DFT results

Formula	Space group	System	Theory	Result
CsBe2BO3F2	R32	-	PBEsol	static dielectric constant 5
Ga4TeSe2S	#156	-	PBEsol+D3(BJ)	E_form -0.5 eV per atom
In5GaP2Sb4	#8	biaxially strained by +2% in the (001) plane, cell otherwise fixed	PBE	average distance from each atom to its closest neighbor 2.689 Å; shortest In–X distance (X in the first shell) 2.599 Å; longest center-to-vertex distance in the In coordination polyhedron 2.943 Å
Zn4Sn2SiGeO12	#146	-	MACE-MPA-0 (machine-learned potential)	E_form -1.8 eV per atom